First-principles data

At the rev-vdW-DF2 level, SiH3SiHSiH3 on Si-terminated NbSi2(10-12) with 5.2 I atoms per nm² preadsorbed (lateral cell area: 1.53 nm²) (remark: the surface itself rearranges; the layer rearranges into a higher form than its reference, and a lower one may exist) shows a shortest bond from adsorbate Si to surface Si of 2.32 Å, a shortest bond from adsorbate Si to surface Nb of 2.90 Å, a shortest bond from adsorbate H to surface Nb of 2.01 Å, a longest Si-H bond length within the adsorbate of 1.60 Å and a Si-Si bond length within the adsorbate of 2.35 Å. According to r2SCAN meta-GGA, Mg(Si)–F(i) in 4H-carborundum (4H polytype, charge state +1, C1 symmetry, close to Cs) (remark: the ground state's spin is unsure) has a bond length F-C (at the defect) of 1.461 Å, a bond length Mg-F (at the defect) of 1.774 Å and a net spin moment of 2 μB. According to r²SCAN+rVV10, a near-interface Ge dangling bond with three Ge back-bonds at HfO2/Ge(001) (0.7 Å into the Ge from interface 2, the lower (001) face of Ge against HfO2, total charge 0, reaction: among the atoms of Ge• + HCl, a step that breaks Ge-Ge, Hf-O and O-H and forms Ge-H and Hf-Cl) (remark: one path at one site in one model; the start was held apart, and is no minimum; not checked against measurements) has an energy of the initial state relative to the neutral dangling bond alone and HCl in the gas of -1.77 eV. According to LAK on r²SCAN geometries, an O atom (bonded to 1 In, 1 Ga and 2 Zn; 2.78 Å from the defect) at an O vacancy with one H 2.4 Å away (charge -1; as H on metal; the missing O was bonded to 3 Ga; the metals nearest to the vacant site are Ga at 1.4 Å, Zn at 2.0 Å, Ga at 2.3 Å, Zn at 3.0 Å and Ga at 3.2 Å) in amorphous mixed oxide of indium, gallium and zinc in the atomic proportions 1:2:1 (remark: such values missed their lab check; a learned potential made the glass; metals trap two of the electrons, and in HSE06 such forms are almost never as stable as charge +1) has a quadrupole coupling C_Q of ¹⁷O of -3.08 MHz. According to LAK ΔSCF on r²SCAN geometries, an In atom (with a share of the trapped electrons; neighbours O at 2.15, 2.17, 2.23, 2.32 and 2.33 Å; nearest metal Ga at 3.03 Å; 1.99 Å from the defect) at an O vacancy with one H 2.2 Å away (charge -1; as H on metal; the missing O was bonded to 4 In; the metals nearest to the vacant site are In at 1.8 Å, In at 2.0 Å, In at 2.4 Å, In at 2.6 Å and In at 3.7 Å) in amorphous In-Ga-Zn oxide (In:Ga:Zn = 3:1:1) (remark: not checked against measurements; a learned potential made the glass; it may ionize in a larger cell; metals trap two of the electrons, and in HSE06 such forms are almost never as stable as charge +1; without the cell's charged background, about 0.2 eV higher per unit of positive charge) has a core-level In 3d binding-energy shift (relative to its element's mean in the defect-free film) of -0.23 eV. According to r²SCAN+rVV10 with PBEsol's Born charges and ε∞, SrZrO3 (perovskite, 8 f.u. cell, 1 Al in place of Zr, 1 F in place of O) (minimum-energy configuration among those sampled, fully optimized, P1 symmetry, a ≤ b ≤ c in pseudocubic notation, monodomain, clamped-cell response at 0 K) (remark: not checked against measurements; the cell is polar, so this may be a frozen ferroelectric's response) has a permittivity between fields of ±1 MV/cm (along c) of 36.6, a polarization induced by 1 MV/cm (along c, in the stiffer sense) of 3.15 μC/cm², an energy density stored at 1 MV/cm (along c, in the stiffer sense) of 1.57 J/cm³, a polarization induced by 1 MV/cm (along c, in the softer sense) of 3.16 μC/cm² and an energy density stored at 1 MV/cm (along c, in the softer sense) of 1.57 J/cm³. According to r²SCAN+rVV10, the reaction Si-C + HCl → Si-Cl + H-C of one molecule with one Si-C bond in hydrogenated amorphous silicon carbide (SiC:H) with 42% H (modelled as Si40C44H60) (at the bond with the lowest transition state found) (remark: barely checked against measurements; the glass is a bond-switching model; probably about 0.2 eV too low, to judge by coupled cluster on molecules; the molecule may have easier ways to react) has an activation barrier (from the molecule's lowest state beside the bond) of 0.66 eV. At the r²SCAN+rVV10 level, the etch step (*Si)(*SiF)2SiF + F2(g) → (*Si)(*SiF)SiF2 + *SiF2 (F2 breaking the Si-Si chain bond) on Si(110) with a single fluorine atom chemisorbed on each first-layer silicon atom (1.25 nm² slab model) (remark: its k-points omit Γ, so the gap may be too wide) shows a highest occupied level of the slab (before the step, relative to vacuum) of -7.02 eV and a lowest unoccupied level of the slab (before the step, relative to vacuum) of -5.02 eV. At the HSE06 on r²SCAN geometries level, an In atom (bonded to 5 O; 3.77 Å from the defect) at an O vacancy with one H 2.9 Å away (charge -1; as H on metal; the missing O was bonded to 3 In and 1 Zn; the metals nearest to the vacant site are In at 1.9 Å, In at 2.1 Å, Zn at 2.2 Å, In at 2.2 Å and In at 3.6 Å) in amorphous mixed oxide of indium, gallium and zinc in the atomic proportions 4:1:1 (remark: such values missed their lab check, which had only other elements; a learned potential made the glass; it may ionize in a larger cell; metals trap two of the electrons, and in HSE06 such forms are almost never as stable as charge +1; the sign means little, as η is near 1) shows a quadrupole coupling C_Q of ¹¹⁵In of -192 MHz. At the r2SCAN meta-GGA level, an additional zirconium atom in the amorphous Cu50Ta50 matrix (relaxed from the largest voids, site-averaged) (remark: a learned potential made the glass) shows a Bader charge of Zr (at rest) of 1.22 e, a Bader volume of Zr (at rest) of 14.1 Å³, a magnetic moment of Zr (at rest) of 0 μB and a distance from Zr to its nearest atom (at rest) of 2.54 Å. According to HSE06 hybrid DFT, the point defect Rh(Hf) in monoclinic hafnium(IV) oxide (charge +2, spin 3/2, about C1 symmetry, nucleus: Rh with 6 O at 1.85 to 2.13 Å, part of the defect and with the most spin) (remark: transition-metal guests' couplings missed their lab check; a lower, rearranged state exists; the orbital term is left out, and may be large) has an isotropic ¹⁰³Rh hyperfine coupling a of 26.5 MHz and an axial ¹⁰³Rh hyperfine coupling b (A∥ = a + 2b) of -6.95 MHz. At the r²SCAN on r²SCAN+rVV10 geometries level, a C atom (in C3H9Si; bonded to 3 H and Si, and to Ti of the surface) of reacted SiMe3(OMe) (split into C3H9Si (on Si and Ti) and CH3O (on Ti)) on bare C54-TiSi2(001) (coverage 0.64 per nm²) (remark: the thin slab distorts; the surface is metastable, as it has a lower form; other products may be lower) shows a Bader charge of C (ground state) of -0.74 e, a Bader charge of C (with the core hole, counting its charge) of -1.41 e and an adsorbate's gain of Bader electrons with the core hole (which overstates the charge transfer) of 0.60.